First-principles data

| Compound | Symmetry | Functional | Result |
|---|---|---|---|
| olivine-type CaMgGeO4 | - | r2SCAN+rVV10 | ΔHf -2.7 eV per atom |
| lithium tetrafluoroberyllate (Li2BeF4) | No. 63 | r2SCAN+rVV10 | static k value 8 |